Calculated properties

Compound; Symmetry; Case; Theory; Result; lab value
Yb5Pt3; P63/mcm; -; r2SCAN; "crystal density 12.78 g/cm^3; energy relative to competing phases 3 meV atom⁻¹; cohesive energy 4.46 eV per atom; D(EF) 1.00 per eV per atom"; -
SrLu2Ga2O7; I4/mmm; -; r2SCAN; "crystal density 8.20 g/cm^3; energy relative to competing phases 115 meV atom⁻¹; cohesive energy 5.93 eV per atom"; -
Sn2Zn2ScLi; No. 156; spin polarization neglected; r2SCAN; "crystal density 5.82 g/cm^3; cohesive energy 2.92 eV per atom; D(EF) 0.13 per eV per atom"; -
Rh2CdO4; No. 227; -; r2SCAN; "crystal density 7.46 g/cm^3; energy relative to competing phases -52 meV atom⁻¹; cohesive energy 4.38 eV per atom"; -
AuYGe; No. 186; -; PBEsol; "crystal density 9.78 g/cm^3; D(EF) 0.15 per eV per atom"; -
CaSrSi2N4; No. 5; -; r2SCAN; "crystal density 3.96 g/cm^3; cohesive energy 5.42 eV per atom"; -
CdReF6; R-3; -; r2SCAN; "crystal density 5.87 g/cm^3; cohesive energy 4.12 eV per atom"; -
Ni3Sn-type lanthanum trialuminide; -; -; PBE; "crystal density 4.08 g/cm^3; energy relative to competing phases -24 meV atom⁻¹; cohesive energy 4.08 eV per atom; D(EF) 0.37 per eV per atom"; density = 4.12 g/cm³ (X-ray density)